Calculated properties

Mg (10-10) on a WP2 (010) substrate | r2SCAN+rVV10 | work of separation 1.54 J/m² | shortest distance across 2.40 Å | contact potential -1.31 eV